{"formula": "Ag2HfO6Se", "sg": "R3, No. 146", "xc": "HSE06", "calculated minimum direct energy gap [eV]": 2.110, "median energy of optical excitations [eV]": 10.33}